Calculated properties

α-cristobalite SiO₂(101) with a single-silanol density of 4.9 nm⁻², band of the antisymmetric Si-O stretch of O bonded to two Si (one mode per cell) at the reacting site before the step O-SiMe3* + SiH2(NEt2)2 → O-SiH2(NEt2)* + SiMe3(NEt2) (earlier: SiMe3(NMe2) binds at O-H and loses NMe2 as HNMe2), cell area 1.6 nm² by rev-vdW-DF2 → mean length of the stretching bonds 1.640 Å
zinc blende AlN with Ga on 12.5% of the cation sites and Lu on 12.5% of the cation sites, stress-free, one quasi-random Al36Ga6Lu6N48 cell by PBEsol (remark: not checked against measurements) → lattice constant a 4.479 Å
C(100)-(2×1):H diamond with one H per dimer C, etch step (*C)2(*CH)CH + HCl(g) → (*C)2(*CH)CCl + H2(g) (HCl replacing H), 1.01 nm² surface cell by r2SCAN+rVV10 (remark: its k-points omit Γ, so the gap may be too wide) → lowest unoccupied level of the slab (after the step, with any gaseous product gone, relative to vacuum) -0.68 eV
clean NiAl(110), ordered monolayer of the alcohol C12H26O (R-OH → RO* + ½ H2, R = dodecyl), areal density 4.33 nm⁻², 1-molecule supercell by r2SCAN+rVV10 on rev-vdW-DF2 geometries (remark: this kind of calculation missed its lab check; such changes were mostly too negative) → change in work function on coating -1.99 eV
bare zinc-blende ZnS(110), recoil ejection of Zn from the surface, kick along the outward normal to the Zn atom, which has 3 Zn-S bonds to the surface and lies 0.56 Å below the highest atom, 1.22 nm² cell at 0 K by r2SCAN molecular dynamics (remark: not checked against measurements; from the kinematics of one elastic head-on hit from behind, so not a sputtering threshold) → minimum He ion energy to give the threshold recoil 33.2 eV, minimum Ne ion energy to give the threshold recoil 10.0 eV, minimum Ar ion energy to give the threshold recoil 7.67 eV, minimum Kr ion energy to give the threshold recoil 7.33 eV, minimum Xe ion energy to give the threshold recoil 8.13 eV, minimum electron energy to give the threshold recoil 183 keV
polar orthorhombic (Pca21) ZrO₂ with Be on 3.12% of the cation sites and compensating vacancies on 1.56% of the O sites, (111) film, ε_xx = ε_yy = +2%, single SQS cell (Zr₃₁BeO₆₃) by r2SCAN+rVV10 → mean polar displacement of the anions from their fluorite sites 0.222 Å
BAs in F4̄3m, cubic, Cd_B substitutional defect at a 30° Shockley partial with As core, Burgers vector 1/6⟨112⟩, line along ⟨110⟩, glide plane (111), core structure: glide set, with its core atoms paired along the line, one defect per 13.5 Å of line by r2SCAN (remark: this method missed its lab check in Si; includes the potential of a charged line, which depends on the cell) → binding energy to the dislocation (positive if they attract, Fermi level 0.11 eV above the valence band) 1.65 eV, binding energy to the dislocation (positive if they attract, Fermi level 0.7 eV above the valence band) 1.62 eV
O adsorbed on clean Rh(111), coverage 24.1 nm⁻², 0.75 nm² surface cell by r2SCAN+rVV10 (remark: a rebuilt layer, which a real surface needn't reach; from a provisional projection; r2SCAN+rVV10's magnetism here may be an artefact) → mean O-Rh ICOHP (added O bonded to 3 Rh) -3.54 eV, mean O-Rh bond order ICOBI (added O bonded to 3 Rh) 0.50
amorphous indium gallium zinc oxide with an atomic ratio of In:Ga:Zn = 1:1:2, In atom (with a share of the trapped electrons; neighbours O at 2.22, 2.26 and 2.29 Å; H at 2.09 Å; nearest metal Zn at 2.74 Å; 2.09 Å from the defect) at an O vacancy holding one H (charge -1; as H on metal; the missing O was bonded to 1 In, 1 Ga and 1 Zn; nearest metals Ga at 1.7 Å, In at 2.2 Å, Zn at 2.4 Å, Zn at 3.1 Å and Zn at 3.2 Å) by r2SCAN ΔSCF (remark: not checked against measurements; a learned potential made the glass; it may ionize in a larger cell; metals trap two of the electrons, and in HSE06 such forms are almost never as stable as charge +1; without the cell's charged background, about 0.2 eV higher per unit of positive charge) → core-level In 3d binding-energy shift (relative to its element's mean in the defect-free film) -0.51 eV
one Si atom on free-standing monolayer h-BN with a four-atom hole (one B and its three neighbours) by transition-state theory on r2SCAN+rVV10 (remark: not checked against measurements; bonds of the sheet break open; only between two bound sites, not for getting free; leaving the opening costs more; rough, by a factor of ten or more; no tunnelling) → log10 of the rate of crossing the barrier through the sheet in s⁻¹ (from where it lands, 25 °C) -13.0, log10 of the prefactor for crossing the barrier through the sheet in s⁻¹ (from where it lands, 25 °C) 12.7, log10 of the rate of crossing the barrier through the sheet in s⁻¹ (from where it lands, 400 °C) 1.3, log10 of the prefactor for crossing the barrier through the sheet in s⁻¹ (from where it lands, 400 °C) 12.7
(111) CdF₂ surface, reaction CdBr* + F* → Cd vacancy + CdFBr(g) at a top Cd atom (originally bonded to 7 F), 1.50 nm² surface cell by ωB97M-V//r2SCAN+rVV10 (remark: not checked against measurements) → desorption energy of the etch product 4.60 eV
ZnF₂(110) with one added ZnF₂ unit, ligand transfer F* + HCl → Cl* + HF, which hands Cl to the added Zn atom (originally bonded to 5 F), 1.65 nm² surface cell by r2SCAN+rVV10 (remark: not checked against measurements; the product has a lower form) → reaction energy (from the most strongly bound state found to the separated products) 1.14 eV
Si nitride Si-N bond cleavage by OH⁻ (SiF₃-NHSiH₃ cluster, aqueous phase), without additional explicit water molecules, etchant 1 mol L⁻¹, associative route by PBE0-D3(BJ)/SMD//B3LYP-D4 (remark: this method missed its lab check; with so few waters the separated reactants lie too high, so the etchant seems too reactive) → Gibbs energy of the reactant complex relative to the separated reactants (25 °C) -49.9 kJ/mol, Gibbs energy of the first transition state relative to the separated reactants (Si-O forms and H transfer, 25 °C) 7.0 kJ/mol, Gibbs energy of the intermediate relative to the separated reactants (adduct, 25 °C) -127.7 kJ/mol, Gibbs energy of the second transition state relative to the separated reactants (Si-N breaks and H transfer, 25 °C) -20.7 kJ/mol, Gibbs energy of the product complex relative to the separated reactants (25 °C) -103.7 kJ/mol
C-substituted InN (P63mc, In-site dopant fraction 2.78%, dopant density 8.9×10²⁰ cm⁻³), neutral dopants in periodic images, cell of undoped host at r2SCAN, C_s, no SOC by LAK on r2SCAN geometries (remark: the same calculation in HSE06 missed its lab check) → calculated change in the band gap (undoped host with as many electrons in jellium) -0.018 eV, rise of the absorption edge (undoped host with as many electrons in jellium) 1.662 eV, optical effective mass (undoped host with as many electrons in jellium) 0.413 m_e, unscreened plasma energy (undoped host with as many electrons in jellium) 1.72 eV
the reaction SiH3CH3* → CH3* + SiH3* on Si-terminated NiSi2(111) precovered with 1.7 PF3 per nm², 1.15 nm² cell by harmonic transition-state theory on rev-vdW-DF2 (remark: this method missed its lab check on clean surfaces' barriers) → log10 of the forward rate constant in s⁻¹ (200 °C) -5.2, log10 of the forward rate constant in s⁻¹ (300 °C) -2.3, log10 of the forward rate constant in s⁻¹ (400 °C) -0.3, log10 of the reaction probability per collision from the gas (300 °C, if the layer doesn't block it) -14.3
substitutional Gd_Zr defect at the (100) 180° domain wall of Pca2_1 ZrO₂, no sign change of the tetragonal X_2⁻ mode, polar layers in register, net charge -1, defect at fractional position (0, 0, 0) of the nonpolar parent, wall area 51 Å² per defect by r2SCAN on r2SCAN+rVV10 geometries (remark: not checked against measurements; the fixed cell favours places midway through a step; uncorrected for its images' field, which can attract the wall) → binding energy to the wall (positive if they attract) 0.086 eV
gaseous HfCl2(OiPr), name: dichloro(isopropoxo)hafnium by binary-encounter-Bethe (BEB) theory on G0W0 levels//ωB97X-D3(BJ) (remark: not checked against measurements) → electron-impact ionization rate coefficient (Maxwellian electrons, kT = 2 eV) 7.4e-16 m³/s, electron-impact ionization rate coefficient (Maxwellian electrons, kT = 3 eV) 5.1e-15 m³/s, electron-impact ionization rate coefficient (Maxwellian electrons, kT = 5 eV) 3.1e-14 m³/s, electron-impact ionization rate coefficient (Maxwellian electrons, kT = 10 eV) 1.6e-13 m³/s
zircon (ZrSiO₄), substitutional phosphorus on the silicon site (P_Si), charge -2, spin 1/2, about C1 symmetry, nucleus: Zr with 8 O at 2.10 to 2.34 Å, 3.1 Å from the atom with the most spin by r2SCAN on HSE06 geometries (remark: this charge is never the stable one; the isotropic part is numerically unsure by about 3 MHz; the isotropic part lacks core polarization; in a test radical the isotropic part was over 25% off the all-electron value) → isotropic ⁹¹Zr hyperfine coupling a 9.83 MHz
diffusion of the pair of substitutional S and a vacancy on Si sites in bulk C54 TiSi2 by RPBE (remark: the same calculation in r2SCAN missed its lab check) → migration barrier 0.88 eV
hexagonal BN, boron–nitrogen defect pair (B_N–N_B), at the measured lattice, charge -1, spin 1/2, about C1 symmetry, nucleus: N with 3 B at 1.43 to 1.47 Å, 2.6 Å from the atom with the most spin by PBEsol on HSE06 geometries (remark: this charge is never the stable one) → isotropic ¹⁴N hyperfine coupling a -3.27 MHz, axial ¹⁴N hyperfine coupling b (A∥ = a + 2b) -0.32 MHz, quadrupole coupling eQVzz/h of ¹⁴N -0.84 MHz, net spin on the atom (in its Voronoi cell) 0.003 electrons
fluorinated α-Al2O3(0001), with 15.3 F per nm², ligand transfer F* + TiCl4 → Cl* + TiFCl3, which hands Cl to a top Al atom (originally bonded to 3 O and 3 F; already with 1 Cl in place of as many F), 1.37 nm² cell by transition-state theory on HSE06-D3(BJ)//r2SCAN+rVV10 (remark: r2SCAN+rVV10 missed its lab check on barriers; a higher saddle may lie on the way; a surface atom is also pulled from its site; the products lie above the transition state) → log10 of the rate of crossing the barrier in s⁻¹ (from the gas at 1 Torr, per free site, 150 °C) -18.5, log10 of the rate of crossing the barrier in s⁻¹ (from the gas at 1 Torr, per free site, 250 °C) -14.4, log10 of the rate of crossing the barrier in s⁻¹ (from the gas at 1 Torr, per free site, 350 °C) -11.6, log10 of the rate constant of crossing the barrier in s⁻¹ (from the adsorbed state, 150 °C) -13.1, log10 of the rate constant of crossing the barrier in s⁻¹ (from the adsorbed state, 250 °C) -8.0, log10 of the rate constant of crossing the barrier in s⁻¹ (from the adsorbed state, 350 °C) -4.6
W in Pm3̄n, cubic, silicon diffusion via vacancies, on the W sublattice, in a pair with one W vacancy by r2SCAN → Bader charge of Si (in the lowest state) -0.66 e, magnetic moment of Si (in the lowest state) 0 μB, relaxation volume (in the lowest state) -10.6 Å³, shortest Si-W distance (in the lowest state) 2.72 Å
amorphous indium gallium zinc oxide with an atomic ratio of In:Ga:Zn = 3:2:1, Ga atom (neighbours O at 1.85, 1.91, 1.99, 2.00 and 2.02 Å; nearest metal In at 3.04 Å; 2.62 Å from the defect) at interstitial H (charge +1; as a hydroxyl; nearest metals In at 2.6 Å, In at 2.6 Å, Ga at 2.6 Å, Ga at 2.7 Å and In at 3.0 Å) by LAK ΔSCF on r2SCAN geometries (remark: not checked against measurements; a learned potential made the glass; without the cell's charged background, about 0.2 eV higher per unit of positive charge) → core-level Ga 2p binding-energy shift (relative to its element's mean in the defect-free film) 0.06 eV
gaseous Y(NH2)(OiPr)2, name: amidodiisopropoxoyttrium by r2SCAN-D4//ωB97X-D3(BJ) (remark: not checked against measurements) → vertical ionization energy 7.95 eV, adiabatic ionization energy 7.65 eV, vertical electron affinity 0.32 eV, adiabatic electron affinity 0.52 eV, anion vertical detachment energy 0.66 eV
C at the Σ5 CSL twist boundary on the (001) plane of fcc Ir, interstitial occupancy, solute areal density of 2.71×10¹⁴ cm⁻² by r2SCAN + Landauer transport (remark: this method missed its lab check on pure metals' clean boundaries; may not be converged) → specific resistance added to the clean boundary's -0.018 fΩ m², specific resistance 0.586 fΩ m², mean electron reflection probability 54.3 %, Landauer conductance per area 0.9262 ×10¹⁵ S/m²
amorphous indium gallium zinc oxide with an atomic ratio of In:Ga:Zn = 1:3:2, hydroxyl's H at an O vacancy holding two H (charge +2) by r2SCAN (remark: such values missed their lab check, which had only other elements; a learned potential made the glass; some sites include a lasting rearrangement of the glass) → size of the quadrupole coupling C_Q of ²H (mean over 8 sites) 0.246 MHz, size of the quadrupole coupling C_Q of ²H (lowest of 8 sites) 0.196 MHz, size of the quadrupole coupling C_Q of ²H (highest of 8 sites) 0.285 MHz, scatter (1σ) of the size of the quadrupole coupling C_Q of ²H (over 8 sites) 0.037 MHz
interstitial N near the interface of SiO2 on Si3N4, 1.3 Å into the amorphous Si3N4 from interface 1, bonded to 1 N + 1 Si at charge +1, bonded to 1 N + 2 Si at charge -1 by TASK (remark: one site in one model; the same calculation in HSE06 missed its lab check) → effective correlation energy U (charge 0) 1.94 eV
second intermediate in the aqueous cleavage of the Si-N bond of Si(OSiH3)2(NH2)-NHSiH3 (a cluster model of silicon oxynitride) by HF2⁻ with NH4⁺, 3 further explicit waters, etchant at 1 mol/L, its parts already together, associative path; at this point: adduct by B3LYP-D4/C-PCM → Si-N distance (bond to the leaving group) 1.797 Å
adsorbed antimony cluster of 5 atoms on single-layer MoTe₂, lowest-energy isomer identified, without surface reaction by r2SCAN+rVV10 (remark: this method missed its lab check) → binding energy per atom against isolated adatoms (positive if bound) 1.88 eV, energy to detach one atom as an isolated adatom 1.36 eV, binding energy per atom against free atoms (positive if bound) 2.28 eV, energy to split into adsorbed clusters of 3 and 2 atoms 2.30 eV
anatase (TiO₂), substitutional cobalt on the titanium site (Co_Ti), N↑ − N↓ equivalent to 1 μB at q = 0 and 2 μB at q = -1, higher-lying local minimum at q = -1 by r2SCAN (remark: the same atoms are lower as another defect; a lower electronic state was found; such barriers missed their lab check, and real ones can be far lower) → classical capture barrier from the configuration-coordinate curves (electron capture at charge 0) 0.04 eV, Marcus capture barrier (electron capture at charge 0) 0.04 eV
bilayer of GaSe-type Ga2SeTe (Se-Ga-Ga-Te from the bottom) in AbbA BaaB stacking, stacking written from the bottom layer up, anion sites capitalized by rev-vdW-DF2 (remark: not checked against measurements) → valence band maximum relative to the vacuum above -4.981 eV, conduction band minimum relative to the vacuum above -4.167 eV
amorphous indium gallium zinc oxide with an atomic ratio of In:Ga:Zn = 3:1:1, O atom (bonded to 4 In; 3.77 Å from the defect) at interstitial H (charge +1; as a hydroxyl; nearest metals Ga at 2.4 Å, Zn at 2.4 Å, Zn at 2.7 Å, In at 3.0 Å and In at 3.2 Å) by HSE06 on r2SCAN geometries (remark: such values missed their lab check; a learned potential made the glass) → quadrupole coupling C_Q of ¹⁷O 1.27 MHz